{"compound": "trigonal TiTaNbC3", "space_group": "P3m1, #156", "system": "P_{C} center (next to 3 Ta and 3 Ti), P doping level: 16.7%", "method": "DFT-PBEsol", "lattice constant a [Å]": 3.150, "lattice constant c [Å]": 7.998, "mean distance from the doped site to its 6 nearest neighbours [Å]": 2.560, "change in volume per atom [%]": 7.553}
{"compound": "Y3TaO7", "space_group": "Cmcm", "method": "revPBE", "calculated band gap [eV]": 3.6}
{"compound": "orthorhombic FeCo3B2(110) slab", "space_group": "Fmm2, #42", "system": "slab thickness = 5.5 Å", "method": "DFT (r2SCAN)", "remark": "doubtful: it includes the strain energy of another functional's geometry", "surface energy [J/m2]": 2.7}
{"compound": "FeSi-type RuSi(001) slab", "system": "slab thickness = 7.1 Å", "method": "DFT (r2SCAN)", "remark": "doubtful: it includes the strain energy of another functional's geometry", "surface energy [J/m2]": 2.3}
{"compound": "BaCd2Sb2", "system": "(10-11) surface slab, film thickness ~7 Å, plane indexed on the ordered lattice, Sr replacing the outermost Ba atoms", "method": "DFT-PBEsol", "ionization potential [eV]": 4.2}
{"compound": "ordered GeSe0.75Te0.25", "system": "2D form", "method": "WC", "remark": "doubtful: the k-mesh, or the interpolation on it, may be too coarse", "ionization potential [eV]": 4.3}
{"compound": "orthorhombic GaIn3PAs3", "space_group": "Amm2, #38", "system": "As_{i}× center, 32-atom supercell", "method": "DFT (LDA)", "remark": "doubtful", "net spin moment of the cell [μB]": 0.220, "largest spin moment on one atom [μB]": 0.036}
{"compound": "Li2TiO3", "space_group": "Immm", "system": "(010) surface, 3.9 Å film", "method": "DFT-PBEsol", "surface energy [J/m2]": 0.6}
{"compound": "rhombohedral MgZnGa3AlO8", "space_group": "R3m, #160", "method": "DFT-PBEsol", "remark": "doubtful", "hole mass (harmonic mean over directions) [m_e]": 2.721}
{"compound": "trigonal Mg3ZnSiGeO8", "space_group": "P3m1, #156", "method": "MACE-MPA-0+D3(BJ) (machine-learned potential)", "formation energy [eV/atom]": -2.5}
{"compound": "orthorhombic In2GaTe3", "space_group": "Immm, #71", "method": "DFT (r2SCAN)", "density of states within about 0.4 eV of the Fermi level [states/eV per atom]": 0.370}
{"compound": "Ge2STe", "space_group": "Cm", "system": "(010) surface, 6.1 Å film", "method": "DFT-PBE", "calculated smallest direct gap [eV]": 1.016}